DFT results

a-InZnO (In:Zn = 1:1), metal with a share of the trapped electrons at interstitial H (charge -1; with two electrons trapped on metals) / HSE06 ΔSCF on r²SCAN geometries (remark: not checked against measurements; a learned potential made the glass; most sites may ionize in a larger cell; most sites include a lasting rearrangement of the glass; most sites are probably less stable than at charge +1) / scatter (1σ) of the core-level Zn 2p binding-energy shift (over 13 sites where that is Zn): 0.25 eV
a-GaZnO (Ga:Zn = 1:2), metal with a share of the trapped electrons at interstitial H (charge -1; with two electrons trapped on metals) / HSE06 ΔSCF on r²SCAN geometries (remark: not checked against measurements; a learned potential made the glass; some sites may ionize in a larger cell; most sites include a lasting rearrangement of the glass; most sites are probably less stable than at charge +1) / scatter (1σ) of the core-level Zn 2p binding-energy shift (over 38 sites where that is Zn): 0.34 eV